Computed values

NiAl (Pm-3m), randomly placed In atoms on Al sites, 6.1 per 100 lattice sites, or 12% of the Al sites / DFT-PBEsol / typical In–In NN distance: 3.67 Å / typical d$_{NN}$(In→Al): 2.89 Å / typical d$_{NN}$(In→Ni): 2.56 Å / typical Al–Al NN distance: 2.85 Å / typical d$_{NN}$(Al→Ni): 2.44 Å / typical Ni–Ni NN distance: 2.79 Å
wurtzite Al$_{0.67}$Sc$_{0.33}$N(0001) capacitor with short-circuited Mo(110) electrodes, 8 cation planes thick, ordered alloy with zigzag chains of the rarer cation, bcc Mo strained to fit the film, abrupt single-domain model, with Ta in place of the metal of the electrode's first plane at its top interface / RPBE on r2SCAN+rVV10 geometries (remark: not checked against measurements; such voltages were far off in lab checks, mostly with the wrong sign) / V$_{bi}$ at D = 0 (top electron barrier minus bottom): -0.14 V
InMe3 adsorbed on bare Si(111), with adatoms and rest atoms (2×2), coverage 0.65 per nm², reacted: split into InCH3 (on Si) and 2 × CH3 (on Si), 2 In-C bonds opened / RPBE-D3//r2SCAN+rVV10 (remark: the same calculation in r2SCAN+rVV10 missed its lab check; other products may be lower) / reactive adsorption energy E$_{ads}$ vs. gas-phase adsorbate (more negative = stronger binding): -3.89 eV
near-interfacial O_i defect in an a-Al$_2$O$_3$/a-SiO$_2$ stack, 0.3 Å into the amorphous SiO2 from interface 2, bonded to 1 Al + 1 O + 1 Si at charge 0, bonded to 3 Al at charge -2 / HISS (remark: one site in one model; shallow levels aren't counted; its depth differs with its charge) / stable charge state q at E$_F$ = E$_V$ (amorphous Al$_2$O$_3$): 0.00 e / defect charge state with the Fermi level at the conduction band edge of amorphous Al$_2$O$_3$: -2 e
(100) facet of LiF, ligand transfer F* + SnCl2 → Cl* + SnFCl, which hands Cl to a top Li atom (originally bonded to 5 F), 1.18 nm² cell / HSE06-D3(BJ)//r2SCAN+rVV10 (remark: not checked against measurements; the product has a lower form) / ΔE (separated reactants → separated products): 2.12 eV
Ru(0001), with a quarter layer of O in hcp hollows (2×2), C atom (bonded to 3 H and N; C-N 1.47 Å; one of 3 alike) of intact adsorbed SiH2(NMe2)2, coverage 0.99 per nm² / PBEsol ΔSCF on r2SCAN+rVV10 geometries (remark: not checked against measurements; at best metastable, as a reacted form is lower; a bond of the surface opens) / core-level C 1s binding-energy shift (relative to C bonded to 3 H and N in gaseous SiH2(NMe2)2, after adding the adsorbate-free surface's work function): -1.18 eV
monoclinic ZrO2 (P21/c), Ge on Zr's site next to La on Zr's site, charge 0, spin 1/2, about C1 symmetry, nucleus: O with 1 Ge at 1.87 Å, 1 O at 2.15 Å, 1 Zr at 2.17 Å and 1 La at 2.52 Å, 2.15 Å from the atom with the most spin / r2SCAN on HSE06 geometries (remark: a lower, rearranged state exists) / C$_Q$(¹⁷O): 6.88 MHz / spin density integrated over the atom's Voronoi cell: 0.403 electrons
fluorinated monoclinic HfO2(-111), with 18.3 F per nm², surface F atom (bonded to Hf; 0.5 Å below the adsorbate-free surface's top heavy atom) beside intact adsorbed MoF6, coverage 0.76 per nm² / r2SCAN ΔSCF on r2SCAN+rVV10 geometries (remark: its lab check passed, but had no case like this; the surface is metastable, as it has a lower form; a bond of the surface opens) / BE(F 1s) relative to E$_{vac}$ of the surface prior to adsorption (single-line experimental calibration): 691.19 eV
the reaction HI* → H* + I* on Rh(111) precovered with 1.9 (EtCp) per nm², 1.57 nm² cell / RPBE//rev-vdW-DF2 (remark: the saddle is mainly another motion than the bond's breaking; the reactant is unbound in this method, so this means little) / forward barrier E$_a$,fwd, referenced to the adsorbed reactant: 0.11 eV
ZrCl4 adsorbed on Ge(111), with one H on each top Ge atom, coverage 0.80 per nm², intact / HSE06-D3//r2SCAN+rVV10 (remark: not checked against measurements) / adsorbate binding energy E$_b$ (more negative = stronger binding): -0.66 eV
gas-phase dissociative ionization e⁻ + W(NtBu)(NMe2) → W(NtBu) + NMe2⁺ (rearranged) + 2 e⁻ / ωB97M-V//ωB97X-D3(BJ) (remark: not checked against measurements; a ground state's spin is unsure) / thermodynamic threshold (T = 0 K): 9.10 eV
the aqueous cleavage of the Si-N bond of Si(NH2)2(OH)-NHSiH3 (a cluster model of silicon nitride) by H3PO4, 4 further explicit waters, etchant at 1 mol/L, associative path / PBE0-D3(BJ)/SMD//B3LYP-D4 (remark: this method missed its lab check) / ΔG of adduct intermediate IM4 with respect to the separate reactants at 25 °C: -44.6 kJ/mol / TS5 Gibbs energy minus the sum of the isolated reactant Gibbs energies (2 H transfers, T = 25 °C): -34.8 kJ/mol / G(fifth intermediate, adduct) − G(separated reactants) at 25 °C: -76.6 kJ/mol / Gibbs energy of the sixth activated complex (Si-N cleavage) minus the summed Gibbs energies of the isolated reactants at 25 °C: -49.5 kJ/mol / Gibbs free energy of the product complex relative to the separated reactants at 25 °C: -101.6 kJ/mol
β-Si$_3$N$_4$(0001) surface with 6.0 OH/nm² and 6.0 NH/nm², ordered monolayer of the aminosilane C15H35NOSi (O-H* + R-SiMe2(NMe2) → O-SiMe2R* + HNMe2, R = 11-hydroxyundecyl), 2 molecules per nm², 1 per cell / optB88-vdW on rev-vdW-DF2 geometries (remark: this kind of calculation missed its lab check; such changes were mostly too negative) / surface-dipole contribution to the work function change on coating (vacuum-level step, no band bending): -1.58 eV
substitutional Ga on an Hf site near the amorphous HfO$_2$/amorphous In$_3$GaZn$_2$O$_8$ interface, 1.9 Å into the amorphous HfO2 from interface 1, at a site bonded to 8 O / HISS (remark: one site in one model; a metastable level in HSE06; the same calculation in HSE06 missed its lab check) / ε(0/-1) − E$_{VBM}$, a-In$_3$GaZn$_2$O$_8$: 1.24 eV
gas-phase reaction between Ga(CH$_3$)$_3$ and atomic Br yielding Ga(CH$_2$)(CH$_3$)$_2$ and HBr by abstraction / transition-state theory with Eckart tunneling on ωB97M-V//ωB97X-D3(BJ) (remark: the pair may be trapped as a complex) / common logarithm of the high-pressure limiting rate coefficient in cm³ molecule⁻¹ s⁻¹ at 100 °C: -17.4 / common logarithm of the high-pressure limiting rate coefficient in cm³ molecule⁻¹ s⁻¹ at 200 °C: -15.9 / common logarithm of the high-pressure limiting rate coefficient in cm³ molecule⁻¹ s⁻¹ at 300 °C: -15.0 / common logarithm of the high-pressure limiting rate coefficient in cm³ molecule⁻¹ s⁻¹ at 400 °C: -14.2
amorphous indium zinc oxide with an atomic In:Zn ratio of 2:1, Zn atom (bonded to 4 O at 1.95 to 2.07 Å), defect-free, quenched sample 4 / DFT-r2SCAN (remark: such values missed their lab check; a learned potential made the glass) / C_Q(⁶⁷Zn): 21.2 MHz / η$_Q$: 0.82
amorphous indium tungsten oxide (In:W = 14:1 in atomic ratio) with interstitial hydrogen / HISS + transition-state theory with r2SCAN prefactors (remark: a learned potential made the glass; the activation energy is too high, to judge by measurements on In-Ga-Zn oxides) / sample-to-sample spread (σ) of the diffusion activation energy E$_a$, q = +1, over 100–400 °C: 0.22 eV
P63mc GaN containing 1.2×10²¹ cm⁻³ of Sn_N substitutional defects (2.78% of N sites), periodic array of neutral dopants, at the undoped r2SCAN lattice, no spin-orbit coupling / LAK on r2SCAN geometries (remark: not checked against measurements) / calculated average majority-spin in-gap impurity band energy relative to the VBM: 1.36 eV / calculated lower edge of the spin-up (majority) impurity band in the bandgap relative to E$_V$: 0.93 eV / calculated energy from the top of the valence band to the top of the majority-spin impurity band within the bandgap: 1.75 eV / proportion of majority-spin in-gap impurity band states occupied by electrons: 100 % / Sn character of the majority-spin in-gap impurity band: 35 % / combined contribution of the sites adjacent to the Sn dopant to the spin-majority defect band in the gap: 23 %
protolysis reaction IrCl(CO)$_3$(g) + (CH$_3$)$_3$CNH$_2$(g) → Ir((CH$_3$)$_3$CNH)(CO)$_3$(g) + HCl(g) / PBE0-D3(BJ)//ωB97X-D3(BJ) (remark: the same calculation in ωB97M-V missed its lab check on transition metals' reaction enthalpies) / molar reaction enthalpy Δ$_r$H at T = 298 K: 89.2 kJ/mol
surface obtained by adding 3.6 F atoms per nm² to bare Al(111), recoil ejection of AlF from the surface, kick along the outward normal to the group AlF as a whole, which has 3 Al-Al and 2 Al-F bonds to the surface and whose Al lies 1.57 Å below the highest atom, 0.83 nm² cell at 0 K, one trajectory after a recoil of 5.645 eV / r2SCAN molecular dynamics / magnetic moment enclosed by the atom-centred spheres of the AlF at a simulation time of 12.34 fs: 0.00 μ_B / magnetic moment enclosed by the atom-centred spheres of the AlF at a simulation time of 24.54 fs: 0.00 μ_B / magnetic moment enclosed by the atom-centred spheres of the AlF at a simulation time of 40.47 fs: 0.23 μ_B / magnetic moment enclosed by the atom-centred spheres of the AlF at a simulation time of 69.89 fs: 0.00 μ_B / magnetic moment enclosed by the atom-centred spheres of the AlF at a simulation time of 112.39 fs: 0.00 μ_B / magnetic moment enclosed by the atom-centred spheres of the AlF at a simulation time of 167.96 fs: 0.00 μ_B
hydroxylated wz-ZnO(0001) (5.6 μ-OH nm⁻²), Cl atom (bonded to Zn of the surface) of reacted AlCl3 (split into AlCl2 (on O and Zn) and Cl (on Zn)), coverage 0.92 per nm² / r2SCAN+rVV10 (remark: the slab has an unscreened polarization field; other products may be lower) / d(Cl–Zn_surf): 2.37 Å / height along the surface normal, measured from the adsorbate-free slab's topmost heavy atom: 0.6 Å
reaction Al(C2H5)3* → Al(C2H5)2* + C2H5* on Al-terminated γ-TiAl(110) precovered with 2.9 CH3CH(CH3)O per nm², 1.37 nm² cell / rev-vdW-DF2 (remark: this method missed its lab check on clean surfaces' barriers; the saddle has no imaginary mode on a rigid slab; any barrier to entering the layer is left out) / saddle-point energy with respect to the gaseous reactant: -0.88 eV
α-cristobalite SiO$_2$(101) surface with 4.9 single silanol groups per nm², band of the Si-O stretch of OH bonded to Si (mixed with the bend of OH bonded to Si; motion of the slab's own bonds; the higher in wavenumber of 2 such; one mode per cell) at the reacting site after the step O-HfCl2(OH)* + H2O → O-HfCl(OH)2* + HCl (earlier: HfCl4 binds at O-H and loses Cl as HCl, then H2O replaces the grafted group's Cl with OH, releasing HCl), 1.6 nm² cell / rev-vdW-DF2 (remark: the product may have lower forms) / average length of the stretching bonds: 1.628 Å
reaction Ir(C2H4)2(Cp)* + O* → Ir(cyclo[CCHCHCHCH])(C2H4)2* + OH* on Ir(111) precovered with 7.4 O per nm², 1.61 nm² cell / optB88-vdW//rev-vdW-DF2 (remark: the same calculation in rev-vdW-DF2 missed its lab check on clean surfaces' barriers) / transition-state energy relative to the separately adsorbed reactants: 0.85 eV